Calculated properties

Task: estimate the r²SCAN+rVV10 with HSE06 band edges result for Sc₂O₃ (100)/Ba₃In₂O₆ (001).
Answer: valence band step from the substrate to the film -0.91 eV and conduction band step from the substrate to the film 2.66 eV

Q: What does r²SCAN+rVV10 with HSE06 band edges give for ZnSe (110)/MgSiAs₂ (110), coincidence cell 2 (remark: this method missed its lab check)?
A: The valence band step from the substrate to the film is -0.50 eV and the conduction band step from the substrate to the film is 0.09 eV.

Task: estimate the r²SCAN+rVV10 result for AgGaTe₂ (110)/cubic CdSe (110) (remark: not checked against measurements).
Answer: valence band step from the substrate to the film 0.91 eV and conduction band step from the substrate to the film 0.60 eV

Task: estimate the r²SCAN+rVV10 with HSE06 band edges result for Na₂HgO₂ (001)/AgInTe₂ (001).
Answer: valence band step from the substrate to the film 0.32 eV and conduction band step from the substrate to the film 2.31 eV

Q: What does r²SCAN+rVV10 with HSE06 band edges give for InGaO₃ (0001)/InSe (0001) [P6̄m2]?
A: The valence band step from the substrate to the film is -1.33 eV and the conduction band step from the substrate to the film is 0.86 eV.

Task: estimate the HSE06 hybrid DFT result for F-43m CuBr(110) on P-4m2 Ga2AsP(100) [zincblende (110)] (remark: not checked against measurements).
Answer: valence band step from the substrate to the film -0.31 eV and conduction band step from the substrate to the film 0.10 eV

Task: estimate the r²SCAN+rVV10 with HSE06 band edges result for InSb (100)/Ag₂SiS₃ (001).
Answer: valence band step from the substrate to the film 1.62 eV and conduction band step from the substrate to the film -0.80 eV

Task: estimate the r²SCAN+rVV10 with HSE06 band edges result for Sr₂Ta₂O₇ (010)/BaSrTi₂O₆ (100) [perovskite (110)].
Answer: valence band step from the substrate to the film -0.84 eV and conduction band step from the substrate to the film 0.21 eV

Q: What does r²SCAN+rVV10 with HSE06 band edges give for AlInP₂ (001) [zincblende (100)]/CaAl₄O₇ (100)?
A: The valence band step from the substrate to the film is 2.83 eV and the conduction band step from the substrate to the film is -0.86 eV.

Task: estimate the r²SCAN+rVV10 with HSE06 band edges result for AlAs (110)/AlGaAs₂ (100) [zincblende (110)] (remark: not checked against measurements).
Answer: valence band step from the substrate to the film -0.31 eV and conduction band step from the substrate to the film -0.08 eV

Q: What does r²SCAN+rVV10 give for Si (100)/Si₃Ge (110) [diamond structure (100)], coincidence cell 2 (remark: not checked against measurements)?
A: The valence band step from the substrate to the film is -0.25 eV and the conduction band step from the substrate to the film is 0.04 eV.
Measurements on the interface of Si with Si0.75Ge0.25 find a valence band offset of 180 meV (Si0.75Ge0.25's edge is the higher, film, strained, on unstrained Si (y = 0), error 60 meV, in situ x-ray photoemission) and a conduction band offset of 0 eV (in size, film, strained, on unstrained Si (y = 0), error 60 meV, in situ x-ray photoemission).

Task: estimate the r²SCAN+rVV10 with HSE06 band edges result for R-3c In5Cl9(10-11) on P42/mnm SnO2(110).
Answer: valence band step from the substrate to the film 1.58 eV and conduction band step from the substrate to the film 2.41 eV

Q: What does r²SCAN+rVV10 with HSE06 band edges give for MnS (100)/YCuO₂ (101̄0)?
A: The valence band step from the substrate to the film is 0.92 eV and the conduction band step from the substrate to the film is -0.19 eV.

Q: What does r²SCAN+rVV10 with HSE06 band edges give for tetragonal BaTiO₃ (100)/RbCl (100)?
A: The valence band step from the substrate to the film is 0.67 eV and the conduction band step from the substrate to the film is -2.33 eV.

Q: What does r²SCAN+rVV10 with HSE06 band edges give for Al₂TiO₅ (010)/InGaP₂ (100) [zincblende (110)]?
A: The valence band step from the substrate to the film is -3.77 eV and the conduction band step from the substrate to the film is -0.83 eV.

Task: estimate the r²SCAN+rVV10 with HSE06 band edges result for R-3c Al2O3(01-12) on Cmcm CaSO4(010).
Answer: valence band step from the substrate to the film 0.54 eV and conduction band step from the substrate to the film 0.52 eV